Simulation summary

compound  symmetry  system  functional  remark  result  lab value
InGa2AsP2  Cc  -  AM05  -  hole conductivity effective mass (directional harmonic mean) 0.157 m_e  -
Ge2N2O  Cmc21  (010) surface, 11.7 Å film  GGA-PBE  -  average nearest-neighbour interatomic distance 1.804 angstrom; film thickness t from the outermost nuclear positions 10.33 angstrom; minimum interatomic distance 1.750 angstrom  -
PtCuAl4  I422  neutral Al-on-Pt antisite, 24-atom cell, from the pure elements  LAK  doubtful: it includes the strain energy of another functional's geometry  energy of formation 2.49 eV  -
InScO3 (indium scandium oxide)  P63/mmc  (10-10) face, 12.0 Å thick  GGA-PBE  -  E_vac − E_CBM 4.01 eV  -
SnSiGe2S4Se4  Pm  -  optB88-vdW  doubtful: it includes the strain energy of another functional's geometry  ΔE_mix vs. P21/m SnGeS2Se2 and P21/m SiGeS2Se2 15.96 meV/atom  -
Li9Al4 intermetallic  C2/m  -  r2SCAN+D3(BJ)  -  calculated electronic band gap 0.00 eV  -
NbWSe4 (niobium tungsten selenide)  P-6m2  Se-site Bi (Bi_Se) (next to 3 Nb), 25% Bi substitution  LAK  -  density of states N(E) averaged over approximately EF ± 0.4 eV 0.202 states/eV per atom  -
α-bismuth ferrite  -  -  GGA-PBE  not the ground state  lattice parameter a 5.570 angstrom; lattice parameter c 13.89 angstrom; volumetric mass density 8.352 g/cm³; average nearest-neighbour interatomic distance 2.057 angstrom; average nearest-neighbor distance around Bi (CN = 6) 2.417 angstrom  a = 5.581, c = 13.876 Å (rhombohedral perovskite, 298 K), density 8.31 g/cm³ (polycrystal, pycnometer)
SnSiO4  Cmmm  (010) surface, 12.9 Å film  SevenNet-l3i5 (machine-learned potential)  -  surface energy per unit area 1.13 J m⁻²  -
HfZrNbN3 (hafnium zirconium niobium nitride)  P3m1  -  GGA-PBE  -  volume per atom 11.6 Å^3/atom  -
Ga3AlAs4  Cm  (010) surface, 10.2 Å film  GGA-PBEsol  doubtful: it includes the strain energy of another functional's geometry  surface energy per unit area 0.62 J m⁻²  -
ReMo3Sb2S4  Pm  -  MACE-MPA-0 (machine-learned potential)  -  aggregate shear-wave velocity VS 2.620 km s⁻¹; Debye temperature from elastic constants 323.9 K  -
palladium silicide  P-62m  Si-site Ga (Ga_Si) (site 2 of 2), 16.7% Ga substitution  r²SCAN  -  density of states N(E) averaged over approximately EF ± 0.4 eV 0.280 states/eV per atom  -
Co2Cu intermetallic  C2/m  (100) face, 9.0 Å thick  GGA-PBE  -  net magnetic moment μ 1.10 μ_B/atom  -
MgTiO3  C2/m  -  PBE+U  -  CBM effective mass 1.51 m_e  -
orthorhombic tridymite (silica)  C2221  (110) face, 13.1 Å thick  GGA-PBE  -  ionization energy 6.51 eV  SiO2 (amorphous): ionisation energy 9.4 eV
niobium gallium carbide  P63/mmc  (10-10) face, 13.4 Å thick  LDA  -  surface energy per unit area 3.16 J m⁻²  -
alpha-Ga2O3  R-3c  neutral O vacancy, 40-atom cell  GGA-PBEsol  -  average outward displacement of the defect's nearest neighbors -0.086 angstrom; maximum host-atom displacement 0.294 angstrom  -
niobium phosphide  I41md  (110) face, 4.7 Å thick  LDA  -  vacuum work function 4.99 eV  -
WMoTe4 (tungsten molybdenum telluride)  Pmn21  2D slab, 1-layer slab  LDA  -  D(EF) 0.185 states/eV per atom  -
TaNb3N4  P-6m2  -  SevenNet-l3i5 (machine-learned potential)  -  heat of formation -1.08 eV atom⁻¹  -
In2Ga4PAs5  Pm  In-site Ge (Ge_In) (next to 2 As and 2 P), sublattice concentration 1/4  LDA  -  calculated E_gap (HOMO-LUMO) 0.000 eV  -
TiTa3Nb2N6  Pm  neutral Ta vacancy (site 3 of 3), 24-atom cell  r2SCAN+rVV10  doubtful: the average over energy may be far from the value at the Fermi level itself, and can even change the other way  density of states N(E) averaged over approximately EF ± 0.4 eV 0.249 states/eV per atom  -
SnSb2S2Te2  R3m  2D slab, 1-layer slab  r²SCAN  doubtful  ionization energy 4.59 eV  -